Calculated properties

Task: estimate the PBE0-D3(BJ) result for the gas-phase reaction Ir(EtCp)(chd) → Ir(cyclo[C(CH2)CHCHCHCH])(chd) + CH3 (chd: 1,3-cyclohexadiene) (remark: not checked against measurements).
Answer: reaction enthalpy at 298 K 328.5 kJ/mol and reaction entropy at 298 K and 1 bar 173 J/(mol K)

Task: estimate the transition-state theory on r2SCAN+rVV10 (no better than guessing on published processes) result for the initial uptake of HfCl4 after the inhibitor (dimethylamino)trimethylsilane (100 Pa; a full layer wherever it stays) on clean Cu(111) surface versus an a-SiO₂ surface with 4.1 OH groups per nm² (precursor pressure at the surface 10 Pa) (remark: this method missed its lab check on sticking probabilities; first steps on ideal surfaces, not a film's selectivity; one patch of a glass that a learned potential made; the limits are for a further step that takes 1 s or no time; the slab has a lower form; this approach missed its lab check on selectivity; uptake on SiO2 may be too high).
Answer: lower limit of log10 of the uptake rate on Cu(111) over that on SiO2 (150 °C) 10.7, lower limit of log10 of the uptake rate on Cu(111) over that on SiO2 (250 °C) 6.5, upper limit of log10 of the uptake rate on Cu(111) over that on SiO2 (150 °C) 13.7 and upper limit of log10 of the uptake rate on Cu(111) over that on SiO2 (250 °C) 12.0

Task: estimate the r²SCAN result for a Ga atom (bonded to 5 O; 2.62 Å from the defect) at an O vacancy holding two H (charge +2; as one H on metal and a hydroxyl; the missing O was bonded to 2 Ga and 1 Zn; nearest metals Ga at 1.8 Å, Ga at 1.9 Å, Zn at 2.1 Å, Ga at 2.5 Å and Ga at 3.7 Å) in amorphous multicomponent oxide with In, Ga and Zn cations in a mole ratio of 2:1:1 (remark: not checked against measurements; a learned potential made the glass; without the cell's charged background, about 0.2 eV higher per unit of positive charge; with the core hole its sign may differ).
Answer: initial-state Ga 1s binding-energy shift (relative to its element's mean in the defect-free film) 0.17 eV and initial-state Ga 1s binding-energy shift (relative to the same atom without the defect) 0.04 eV

Task: estimate the PBEsol on HSE06 geometries result for the vacancy–Cl complex (VAl–ClO) in alpha-alumina in #167 (charge +1, spin 1/2, about C1 symmetry, nucleus: Cl with 1 O at 1.67 Å and 2 Al at 2.55 to 2.57 Å, part of the defect, 2.26 Å from the atom with the most spin) (remark: the ground state is unsure).
Answer: quadrupole coupling eQVzz/h of ³⁵Cl -97.4 MHz and net spin on the atom (in its Voronoi cell) 0.190 electrons

Q: What does DLPNO-CCSD(T)/CBS//B3LYP-D4 plus ωB97M-V/SMD solvation give for the reaction in which HO₂⁻ in water oxidizes the silicon–silicon bond of the Si model cluster Si(SiH₃)₂F-SiH₃ (stepwise oxidation mechanism, 3 additional explicit waters, etchant concentration 1 mol/L) (remark: this method missed its lab check)?
A: The Gibbs energy of the fourth transition state relative to the separated reactants (Si-O forms, Si-Si breaks, O-O breaks and H transfer, 25 °C) is -8.4 kJ/mol and the Gibbs energy of the product complex relative to the separated reactants (25 °C) is -540.3 kJ/mol.

Task: estimate the transition-state theory on ωB97M-V//PBE0-D3(BJ) result for the gas-phase reaction TiCl3(OMe) → TiHCl3 + HCHO (remark: not checked against measurements; the saddle lies below the separated products).
Answer: log10 of the high-pressure rate constant in s⁻¹ (200 °C) -15.1, log10 of the high-pressure rate constant in s⁻¹ (300 °C) -10.0 and log10 of the high-pressure rate constant in s⁻¹ (400 °C) -6.4

Q: What does r²SCAN give for polar orthorhombic (Pca21) Hf0.5Zr0.5O2 with Sm on 6.25% of the cation sites and compensating vacancies on 1.56% of the O sites (stress-free, one quasi-random Hf15Zr15Sm2O63 cell, uniform polarization reversal through the tetragonal structure) (remark: the same calculation in r2SCAN+rVV10 missed its lab check; the tetragonal structure is distorted; real films switch at far lower fields)?
A: The intrinsic coercive field from the path's steepest slope (forward) is 11.9 MV/cm and the intrinsic coercive field from the path's steepest slope (backward) is 7.5 MV/cm.

Task: estimate the B2GP-PLYP-D3(BJ)//ωB97X-D3(BJ) result for gaseous Mg(NMe2)(OH) (name: (dimethylamido)(hydroxo)magnesium) (remark: not checked against measurements; a structure keeps a stray imaginary mode).
Answer: adiabatic ionization energy 7.34 eV

Q: What does r2SCAN+rVV10 give for the etch step (*O)2SiF2 + CF2(g) → (*O)SiF2-CF2-*O (CF2 inserting into the Si-O back bond; once the site has reacted with 1 HF) on α-cristobalite SiO2(101) with 4.9 single silanols per nm² (1.63 nm² cell)?
A: The Bader charge of the reacting Si atom at the transition state is 3.35 e, the Bader charge of the reacting O atom at the transition state is -1.44 e and the Bader charge of the reacting C atom at the transition state is 1.15 e.

Task: estimate the ωB97M-V//PBE0-D3(BJ) result for the gas-phase reaction SiH3(SiCl3) → SiH2 + SiHCl3.
Answer: reaction enthalpy at 298 K 220.5 kJ/mol, Gibbs energy of reaction at 298 K and 1 bar 176 kJ/mol, Gibbs energy of reaction at 500 K and 1 bar 145 kJ/mol and Gibbs energy of reaction at 700 K and 1 bar 115 kJ/mol

Task: estimate the r2SCAN+rVV10 result for (Li, Hf)-codoped w-AlN with Li on 8.33% and Hf on 16.7% of cation sites (σ = 0, single SQS configuration, Al₃₆Hf₈Li₄N₄₈).
Answer: effective coordination number of Al 3.9, mean bond length of Al 1.896 Å, effective coordination number of Hf 4.0, mean bond length of Hf 2.040 Å, effective coordination number of Li 3.8 and mean bond length of Li 2.073 Å

Task: estimate the HSE06 (partly with r2SCAN force constants) + T-matrix and Boltzmann transport result for As substituting for B (AsB) in zinc-blende boron phosphide (defect charge +2, concentration 1e20 cm⁻³, carrier-phonon scattering not included) (remark: the same calculation in r2SCAN missed its lab check on dopants that give free carriers; from a small supercell, whose images affect the defect strongly).
Answer: mean phonon-defect scattering rate from the mass change alone (1.5 THz) 0.16 ns⁻¹, mean phonon-defect scattering rate from the mass change alone (2 THz) 0.57 ns⁻¹, mean phonon-defect scattering rate from the mass change alone (3 THz) 4.2 ns⁻¹, mean phonon-defect scattering rate from the mass change alone (4 THz) 26 ns⁻¹, mean phonon-defect scattering rate from the mass change alone (6 THz) 250 ns⁻¹ and mean phonon-defect scattering rate from the mass change alone (8 THz) 84 ns⁻¹